GdTa7O19 in P-6c2
functional: Boltzmann equation in r2SCAN
share of the lattice thermal conductivity that is tunnelling between modes at 300 K by the Boltzmann equation in r2SCAN: 29.77 %
mean width of the phonons, as a share of their frequency, at 300 K by the Boltzmann equation in r2SCAN: 5.02 %

Zr2O3S in P4/nmm
functional: r2SCAN+rVV10
energy of formation: -3.31 eV/atom

HfZrRh2Sb2 in P-4m2, (100) face
functional: r²SCAN
remark: may be polar
surface energy: 1.72 J/m2

V4NiB4 in Immm
functional: GGA-PBEsol
density: 6.21 g/cm³
energy above competing phases: 58 meV/atom
states at Fermi level: 0.68 per eV per atom

Sc4O3 in Cmmm
functional: GGA-PBEsol
volume: 12.5 Å³/atom

NaCa2Ni2V2O8(AsO4) in P21/c
functional: r2SCAN+U
remark: the magnetic order is undecided
largest atomic moment: 1.71 μB
magnetisation: 0.00 T
lead of parallel spins over the best other order: 0.0 meV per magnetic atom

HfTiO2 in Imm2
functional: Meep, on r2SCAN+U with the gap of HSE06
wire-grid extinction ratio at 365 nm: 31.6 dB
wire-grid transmittance at 365 nm: 65 %

CuBe6 in R-3
functional: r²SCAN
volume: 8.4 Å³/atom

Y2NiIr in Fm-3m, spin-orbit: if heavy
functional: the Boltzmann equation for a metal (on r2SCAN's electron-phonon coupling, with PBEsol's spin-orbit correction)
phonon-limited resistivity at 300 K: 9.34 μΩ cm
phonon-limited resistivity at 300 K along the best direction in r2SCAN, with any correction for spin-orbit coupling: 9.34 μΩ cm
ratio of the highest to the lowest resistivity by direction in r2SCAN, with any correction for spin-orbit coupling: 1.00
mean free path of electrons at 300 K in r2SCAN, with any correction for spin-orbit coupling: 13.0 nm
Drude lifetime of the electrons at 300 K in r2SCAN, with any correction for spin-orbit coupling: 19.9 fs
resistivity at 300 K of a square wire 8 nm wide in r2SCAN, with any correction for spin-orbit coupling: 18.4 μΩ cm

α-HgS in P3121
functional: r²SCAN
calculated least direct gap: 1.96 eV
observed: band gap = 2.1 eV (red form)

PbTiO3 (lead titanate) in R3m
functional: DD-r2SCANH with spin-orbit coupling
calculated band gap: 3.69 eV

V2Be3Si in P63/mmc
functional: r²SCAN
phonon-limited resistivity at 300 K: 14.8 μΩ cm